Calculated properties

| formula | case | functional | Hirshfeld partial charge on scandium [e] | Hirshfeld charge on the hydroxyl group [e] | Hirshfeld partial charge on each ethoxide ligand [e] | Hirshfeld spin density on Sc | spin population (Hirshfeld) of the hydroxido ligand | Hirshfeld spin population on each ethoxo ligand |
|---|---|---|---|---|---|---|---|---|
| gaseous Sc(OH)(OEt)2⁻ | doublet, anion of: diethoxo(hydroxo)scandium | ωB97X-D3(BJ) | 0.15 | -0.36 | -0.39 | 0.93 | 0.02 | 0.03 |